{"compound": "La2Pd4Si3P", "space_group": "P4mm", "method": "r2SCAN", "ρλ along the worst axis [×10⁻¹⁶ Ω m²]": 16.4}
{"compound": "Sr2AuSi3", "space_group": "Fmmm", "method": "r2SCAN", "ρλ along the worst axis [×10⁻¹⁶ Ω m²]": 142}
{"compound": "BiPd2La2", "space_group": "P4/mbm, tetragonal", "method": "r2SCAN+rVV10", "ρλ along the worst axis [×10⁻¹⁶ Ω m²]": 27.6}
{"compound": "Rh6MoTi", "space_group": "P4/mmm, tetragonal", "method": "r2SCAN", "ρλ along the worst axis [×10⁻¹⁶ Ω m²]": 10.2}